Calculated properties

Pt₂Ir₃La [P6/mmm], potassium-for-lanthanum substitution (K(La)), 1/6 substitution by BEEF-vdW => DOS near E_F (about ±0.4 eV) 0.901 states/eV per atom
Sn₃Sb₂Se₆ [P3̄1m] by OFR2 => DOS near E_F (about ±0.4 eV) 0.176 states/eV per atom
Ba2FeTaO6 [P4/mmm] by AM05 (remark: not the ground state) => DOS near E_F (about ±0.4 eV) 0.210 states/eV per atom, spin polarisation of the electronic states near the Fermi level -42.80 %, largest atomic spin magnetic moment 3.347 μ_B
Pd₉Fe₂Nb [P4/mmm], neutral palladium vacancy defect (Vac(Pd)) (site 1 of 4), supercell of 48 atoms by PBEsol (remark: not the ground state) => DOS near E_F (about ±0.4 eV) 0.882 states/eV per atom, spin polarisation of the electronic states near the Fermi level -45.04 %, total spin moment m_s of the cell 35.08 μ_B, largest atomic spin magnetic moment 3.410 μ_B
InPtZr [F4̄3m] by PBEsol+SOC => DOS near E_F (about ±0.4 eV) 1.168 states/eV per atom
Al₄Fe₂Sc [I4/mmm], neutral scandium antisite on the aluminum site (Sc(Al)), supercell of 28 atoms by HISS => DOS near E_F (about ±0.4 eV) 0.323 states/eV per atom, spin polarisation of the electronic states near the Fermi level -13.33 %, total spin moment m_s of the cell 18.61 μ_B, largest atomic spin magnetic moment 2.848 μ_B
Sn₃Hf₅ [P6₃/mcm], niobium-for-hafnium substitution (Nb(Hf)) (8-fold site), 1/20 substitution by HSE12s => DOS near E_F (about ±0.4 eV) 0.465 states/eV per atom
YbPd2Si2 [I4/mmm] by r²SCAN => DOS near E_F (about ±0.4 eV) 0.494 states/eV per atom